Computed values

PdAlO2 (space group R-3m) by DFT (r2SCAN) → shear modulus 103 GPa, Young's modulus 265 GPa